Zn replacing Ga in AlGa4Ni (#140) (site fraction 1/16) was studied in PET-MAD-S 1.6 (machine-learned potential), where its substitution energy E_sub equals 0.03 eV.
Lu replacing Pd in delta-Al3Pd2 (site fraction 1/12) was studied in PET-OMAD-S (machine-learned potential), where its substitution energy E_sub equals 3.64 eV.
Within PBEsol, Pb substituting for Sn in Be2Sn2P3As (C2) (1 in 12) is found to have a substitution energy E_sub of 0.84 eV.
Within TM, F replacing O (site 2 of 5) in O2Si (#36) (site fraction 1/16) (remark: doubtful: it includes the strain energy of another functional's geometry) is found to have a substitution energy E_sub of 3.77 eV.
Within PET-OMat-S (machine-learned potential), Se replacing Te in CuTe2Zr6 (#157) (site fraction 1/12) is found to have a substitution energy E_sub of -0.42 eV.
Within PBEsol, Au replacing Mg (4-fold site) in Ga2Mg5Zn (#194) (site fraction 1/30) is found to have a substitution energy E_sub of -0.69 eV.
Se replacing Br (site 2 of 3) in Br3CuFeI (#1) (site fraction 1/12) was studied in r2SCAN (remark: doubtful), where its substitution energy E_sub equals 1.53 eV.
Zn replacing Ni in CoNiO6Y2 (#148) (site fraction 1/4) was studied in r2SCAN+rVV10, where its substitution energy E_sub equals -0.41 eV.
Within OFR2, Au replacing Be in zinc-blende BeSe (#216) (site fraction 1/27) (remark: doubtful: it includes the strain energy of another functional's geometry) is found to have a substitution energy E_sub of 3.11 eV.
Cd replacing Mg in AgGaMgPt (#216) (site fraction 1/8) was studied in HSE06, where its substitution energy E_sub equals 0.98 eV.
Os substituting for Ru in RuSn2 (I4/mcm) (1 in 8) was studied in r2SCAN, where its substitution energy E_sub equals 0.84 eV.
Si replacing Bi in Bi2CaLi2Na2 (#166) (site fraction 1/8) was studied in r2SCAN, where its substitution energy E_sub equals 2.26 eV.
Within BLYP, a substitutional Ca dopant (site 2 of 2) in 4H hexagonal Ag (site fraction 1/36) (remark: doubtful: it includes the strain energy of another functional's geometry) is found to have a substitution energy E_sub of -1.16 eV.
Hf substituting for La in LaAl3O6 (C2/c) (1 in 4) was studied in AM05 (remark: doubtful: it includes the strain energy of another functional's geometry), where its substitution energy E_sub equals 3.36 eV.
Within PET-OMat-S (machine-learned potential), Mo replacing Al in D03 AlCu3 (site fraction 1/8) is found to have a substitution energy E_sub of 2.65 eV.
As replacing Nb in double perovskite AlNbO6Sr2 (site fraction 1/4) was studied in HSE06, where its substitution energy E_sub equals 5.90 eV.